* interstitial C near the interface of nitrided SiO2 on 4H-SiC(11-20), d = 0.9 Å from interface 2 into the a-SiO2, bonded to 1 N (charge +2), bonded to 1 H, 1 O and 2 Si (charge -2): r²SCAN (remark: one site in one model; the defect moves or rebonds away from this site; the same calculation in HSE06 missed its lab check) U_eff (q = 0) 2.31 eV